DFT results

[DFT-PBE] BLaSe3 (Pna21): D_calc = 5.24 g/cc, energy above the lowest-energy combination of other phases = 35 meV/atom, E_coh per atom = 4.74 eV atom⁻¹
[DFT-r2SCAN] AgNaO2 (C2/m): D_calc = 5.23 g/cc, energy above the lowest-energy combination of other phases = 23 meV/atom, E_coh per atom = 3.20 eV atom⁻¹
[DFT-PBE] pyrite-type P2Si (Pa-3): D_calc = 3.16 g/cc, energy above the lowest-energy combination of other phases = 11 meV/atom, E_coh per atom = 3.98 eV atom⁻¹, total density of states (TDOS) at EF = 0.14 per eV per atom
[DFT-r2SCAN] Ag2InLi2 (P41212): D_calc = 6.76 g/cc, energy above the lowest-energy combination of other phases = 46 meV/atom, E_coh per atom = 2.47 eV atom⁻¹, total density of states (TDOS) at EF = 0.36 per eV per atom
[DFT-PBE] Fe2LuSi2 (I4/mmm): D_calc = 7.86 g/cc, energy above the lowest-energy combination of other phases = -55 meV/atom, E_coh per atom = 5.28 eV atom⁻¹, total density of states (TDOS) at EF = 0.89 per eV per atom
[DFT-r2SCAN] Cd4KTl (Cmcm), spin-restricted: D_calc = 6.66 g/cc, E_coh per atom = 1.28 eV atom⁻¹, total density of states (TDOS) at EF = 0.41 per eV per atom
[DFT-PBE] non-modulated tetragonal FeGaNi2: D_calc = 8.52 g/cc, energy above the lowest-energy combination of other phases = 40 meV/atom, E_coh per atom = 4.48 eV atom⁻¹, total density of states (TDOS) at EF = 0.66 per eV per atom
[r²SCAN+U] AgCrF6K (P2/m): D_calc = 3.72 g/cc, energy above the lowest-energy combination of other phases = 50 meV/atom
[DFT-PBEsol] Li6Sb4S9 (C2/m): D_calc = 3.41 g/cc
[DFT-r2SCAN] CaCu3Na2O6 (C2/m): D_calc = 4.41 g/cc, energy above the lowest-energy combination of other phases = 22 meV/atom, E_coh per atom = 4.17 eV atom⁻¹, total density of states (TDOS) at EF = 0.35 per eV per atom
[DFT-r2SCAN] BaS6SnZr2 (Pmc21): D_calc = 4.23 g/cc, energy above the lowest-energy combination of other phases = 13 meV/atom, E_coh per atom = 5.14 eV atom⁻¹
[r²SCAN+rVV10] Br3CdCs2I (P4/nmm): D_calc = 4.46 g/cc, energy above the lowest-energy combination of other phases = 3 meV/atom, E_coh per atom = 2.84 eV atom⁻¹
[DFT-r2SCAN] BaO6Sr2W (R3): D_calc = 6.38 g/cc, energy above the lowest-energy combination of other phases = 19 meV/atom, E_coh per atom = 6.04 eV atom⁻¹
[DFT-r2SCAN] MgWRu8 (Amm2): D_calc = 12.09 g/cc, energy above the lowest-energy combination of other phases = 150 meV/atom, E_coh per atom = 5.93 eV atom⁻¹, total density of states (TDOS) at EF = 0.92 per eV per atom
[DFT-r2SCAN] Al3CZr5 (P63/mcm): D_calc = 5.41 g/cc, energy above the lowest-energy combination of other phases = 61 meV/atom, E_coh per atom = 5.77 eV atom⁻¹, total density of states (TDOS) at EF = 0.69 per eV per atom
[r²SCAN+rVV10] ILa (P-6m2): D_calc = 6.57 g/cc, E_coh per atom = 4.09 eV atom⁻¹, total density of states (TDOS) at EF = 0.336 per eV per atom
[r²SCAN+rVV10] PbYCl5 (Cc): D_calc = 4.63 g/cc, energy above the lowest-energy combination of other phases = 12 meV/atom, E_coh per atom = 4.16 eV atom⁻¹
[DFT-PBE] I2La2Rh (R-3m): D_calc = 5.54 g/cc, energy above the lowest-energy combination of other phases = 0 meV/atom, E_coh per atom = 4.52 eV atom⁻¹, total density of states (TDOS) at EF = 0.65 per eV per atom
[DFT-r2SCAN] MgMn2O4 (I41/amd): D_calc = 4.33 g/cc, energy above the lowest-energy combination of other phases = -7 meV/atom, E_coh per atom = 5.15 eV atom⁻¹
[DFT-r2SCAN] C2NTa4 (P-3m1), spin-restricted: D_calc = 14.94 g/cc, E_coh per atom = 8.22 eV atom⁻¹, total density of states (TDOS) at EF = 0.437 per eV per atom
[DFT-PBE] Al3Ni2Sc3 (Cmcm): D_calc = 3.94 g/cc, energy above the lowest-energy combination of other phases = 53 meV/atom, E_coh per atom = 4.56 eV atom⁻¹, total density of states (TDOS) at EF = 0.94 per eV per atom
[DFT-r2SCAN] KBaF3 (Pm-3m): D_calc = 3.04 g/cc, E_coh per atom = 4.51 eV atom⁻¹
[DFT-r2SCAN] EuHg3 (P63/mmc): D_calc = 12.07 g/cc, E_coh per atom = 1.37 eV atom⁻¹, total density of states (TDOS) at EF = 0.58 per eV per atom
[DFT-r2SCAN] beta-Li3O4V: D_calc = 2.69 g/cc, energy above the lowest-energy combination of other phases = -154 meV/atom, E_coh per atom = 5.15 eV atom⁻¹